Simulation summary

* near-interface oxygen interstitial in SiO2/4H-SiC(11-20), d = 0.8 Å from interface 1 into a-SiO2, bonding: 2 Si (q = +1), 2 Si (q = -2): HSE06 (remark: one site in one model; the defect moves or rebonds away from this site; a charge may be bound only by the small cell; this method missed its lab check) isotropic O-17 hyperfine coupling of the atom with the most spin (charge state +1) -37.8 MHz
* O interstitial defect in the vicinity of the orthorhombic Hf0.5Zr0.5O2(100)/a-SiO2 interface, 3.0 Å into the orthorhombic Hf0.5Zr0.5O2 from interface 2, bonded to 1 Hf + 2 Zr at charge +1, bonded to 1 Hf + 2 Zr at charge -2: HSE06 (remark: one site in one model; the defect moves or rebonds away from this site; its depth differs with its charge; this method missed its lab check) isotropic O-17 hyperfine coupling of the atom with the most spin (charge state +1) -61.2 MHz
* an In vacancy with added 3 H near the interface of amorphous HfO2 on amorphous In2O3, 3.0 Å into the amorphous In2O3 from interface 1: HSE06 (remark: one site in one model; this method missed its lab check) isotropic O-17 hyperfine coupling of the atom with the most spin (charge state +3) -31.2 MHz
* Al-decorated O vacancy (2 adjacent Hf replaced with 2 Al) in the vicinity of the a-HfO2-on-a-InGaZnO4 interface, at a depth of 5.7 Å in amorphous HfO2 from interface 1: HSE06 (remark: one site in one model; the defect moves or rebonds away from this site; this method missed its lab check) isotropic O-17 hyperfine coupling of the atom with the most spin (charge state +3) -49.5 MHz